Simulation summary

| Crystal | Case | Method | Remark | Result |
|---|---|---|---|---|
| hydroxylated (101) face of α-cristobalite (SiO₂) bearing 4.9 Q³ silanols per nm² | etch step (*O)3Ti(OH) + HF(g) + H2O(g) → (*O)3TiF + H2O(g) + H2O(g) (HF replacing OH, with H2O as the proton's relay; Ti in place of the reacting Si atom), 1.63 nm² surface cell | r²SCAN+rVV10 | the saddle covers only a later part of the step | calculated gap of the thin slab with its surface states (at the transition state) 4.58 eV |
| layered hexagonal (held flat) AlN with compensating vacancies on 4.17% of the cation sites and compensating vacancies on 4.17% of the N sites | unstrained Al₄₆N₄₆ supercell | HSE06 on r²SCAN+rVV10 geometries | not checked against measurements | energy relative to the wurtzite phase 138.6 meV per formula unit |
| C2 on the Co/Si-terminated (110) surface of CoSi₂ | - | rev-vdW-DF2 | - | shortest bond from adsorbate C to surface Si 1.83 Å; shortest bond from adsorbate C to surface Co 2.06 Å; C-C bond length within the adsorbate 1.28 Å |
| amorphous In-Zn-O with In:Zn = 1:5 | O atom (neighbours Zn at 1.95 Å (which has 4 O), Zn at 1.96 Å (4 O), Zn at 1.98 Å (4 O), Zn at 2.04 Å (4 O)), quenched sample no. 1, free of defects | HSE06 ΔSCF on r²SCAN geometries | not checked against measurements; a learned potential made the glass | core-level O 1s binding-energy shift (relative to its element's mean in the defect-free film) 0.25 eV |